Simulation summary

- bare Co(0001) slab, surface Co atom (bonded to 9 Co, and to C and W of the adsorbate; 0.1 Å above the adsorbate-free surface's top heavy atom; one of 2 alike) beside intact adsorbed W(CO)6, at a coverage of 1.19/nm²: r2SCAN ΔSCF on r2SCAN+rVV10 geometries (remark: its lab check passed, but had no case like this; at best metastable, as a reacted form is lower; about the mean of a spin-split line) Co 2p3/2 core-level shift with respect to the substrate line 0.08 eV, Co 2p3/2 XPS shift due to initial-state effects, measured from the substrate's own peak -0.12 eV, final-state contribution to the Co 2p3/2 core-level shift relative to the substrate peak 0.20 eV